* NaSm3GeS7 (P63): HSE06 (remark: 4f levels left out) calculated bandgap 3.01 eV
* monoclinic Co3Nb(PO4)4 (Pm): HSE06 calculated bandgap 1.82 eV
* monoclinic C4H5F2NO2 (P2_1/c): HSE06 calculated bandgap 7.21 eV
* tetragonal Sr2CuIO6 (I4/m): HSE06 calculated bandgap 0.00 eV
* tetragonal Ba2AgO2F2 (I4/mmm): r2SCAN calculated bandgap 0.00 eV
* cubic Ac2MgRuO6 (Fm-3m): HSE06 calculated bandgap 1.65 eV
* monoclinic AgCl4F (C2/c): r²SCAN+rVV10 calculated bandgap 1.55 eV
* CsPbTmBr6 (P312): HSE06 (remark: 4f levels left out) calculated bandgap 4.93 eV
* trigonal Ca2NiMnO6 (P312): GW (G₀W₀@r²SCAN) calculated bandgap 2.84 eV
* MnVO3-I: HSE06 calculated bandgap 2.67 eV
* rhombohedral InAlAs2 (R3m): HSE06 calculated bandgap 1.39 eV
* orthorhombic RbMoO2F3 (Imma): HSE06 calculated bandgap 5.15 eV
* dhcp Gd: r2SCAN calculated bandgap 0.00 eV; vs measured: Gd (phase not stated): band gap = 0 eV (metallic, no gap)
* CsKMoBr6 (P312): r²SCAN+U+rVV10 calculated bandgap 1.10 eV
* orthorhombic K2PtP2 (Cmcm): HSE06 calculated bandgap 1.18 eV
* rhombohedral Y16Mg3Ni4Al (R3m): r2SCAN calculated bandgap 0.00 eV
* monoclinic Cu5ZnGe (C2/c): r2SCAN calculated bandgap 0.00 eV
* monoclinic V2W3Mo2 (C2/m): r2SCAN calculated bandgap 0.00 eV
* cubic Nd3Ir4Ge13 (Pm-3n): r2SCAN (remark: 4f levels left out) calculated bandgap 0.00 eV
* monoclinic AuS (C2/m): HSE06 calculated bandgap 0.60 eV
* monoclinic Ba3CeCr2O9 (C2): HSE06 calculated bandgap 2.48 eV
* C13H12ClNO3S (P-1): HSE06 calculated bandgap 4.15 eV
* tetragonal Y5RhIn4 (P4/mmm): r2SCAN calculated bandgap 0.00 eV
* triclinic KLi2OsBr8 (P-1): HSE06 calculated bandgap 1.15 eV
* triclinic Cd2(HF2)(PF6)F2 (P-1): HSE06 calculated bandgap 6.32 eV
* triclinic RbSeS4 (P-1): HSE06 calculated bandgap 1.76 eV
* triclinic Li3Mn2Cr2O8 (P-1): HSE06 calculated bandgap 2.44 eV
* orthorhombic CsGdHgS3 (Cmcm): HSE06 calculated bandgap 3.03 eV
* RbAgAl2Br8 (P-3): HSE06 calculated bandgap 4.45 eV
* monoclinic HgCd2O2Cl2 (C2/m): HSE06 calculated bandgap 2.82 eV
* orthorhombic Li2CdIrF8 (Cmmm): r2SCAN calculated bandgap 0.48 eV
* CsFeAsF6 (C2): r²SCAN+U calculated bandgap 3.50 eV